Calculated properties

| Compound | Space group | Method | Result |
|---|---|---|---|
| Rb3(O2)F2 | Immm | r2SCAN shifted to the HSE06 gap | onset of direct absorption at 10 per μm 7.44 eV |
| Li2BaAs2 (lithium barium arsenide) | I4/mmm | r2SCAN shifted to the HSE06 gap | onset of direct absorption at 10 per μm 1.86 eV |
| Rb2WCl4F2 | C2/m | r2SCAN+U+rVV10 shifted to the HSE06 gap | onset of direct absorption at 10 per μm 4.87 eV |
| NpSnBr6 (neptunium tin bromide) | C2/m | r2SCAN+rVV10 shifted to the HSE06 gap | onset of direct absorption at 10 per μm 2.47 eV; direct absorption at 589 nm 8.3 per μm |
| C12H8Br2CoN4 | Pnnm | r2SCAN+rVV10 shifted to the HSE06 gap | onset of direct absorption at 10 per μm 3.28 eV |
| LiCrV(PO4)2F2 | P1 | r2SCAN+U shifted to the HSE06 gap | onset of direct absorption at 10 per μm 3.03 eV |
| MnSbO4 | Cmmm | r2SCAN+U+rVV10 shifted to the HSE06 gap | onset of direct absorption at 10 per μm 3.52 eV |
| Mg2Fe7O12 (magnesium iron oxide) | C2/c | r2SCAN+U shifted to the HSE06 gap | onset of direct absorption at 10 per μm 3.16 eV; direct absorption at 589 nm 2.7 per μm |
| NaVP2Se6 | C2 | r2SCAN+rVV10 shifted to the HSE06 gap | onset of direct absorption at 10 per μm 2.84 eV |
| C10H8BCl2N2 | P-1 | r2SCAN+rVV10 shifted to the HSE06 gap | onset of direct absorption at 10 per μm 0.53 eV; direct absorption at 589 nm 2.4 per μm |
| C30H34Co2N4O8 | P-1 | r2SCAN+rVV10 shifted to the HSE06 gap | onset of direct absorption at 10 per μm 4.78 eV |
| Rb3Pa2UAs6 | C2/m | r2SCAN+rVV10 shifted to the HSE06 gap | onset of direct absorption at 10 per μm 1.96 eV |